Simulation summary

rev-vdW-DF2 predicts that trigonal GePbCSn (P3m1, #156) has a volume of 23.1 Å³/atom.

PET-OMAD-S (machine-learned potential) predicts that monoclinic AlInScN3 (Cm, #8) has a lowest optical phonon at the zone centre (negative if imaginary) of 67.28 cm⁻¹.